[r²SCAN] HfCo5 (P63mc): E_form = -0.13 eV/atom
[rev-vdW-DF2] BaBi2Te2Se2 (R-3m): E_form = -0.78 eV/atom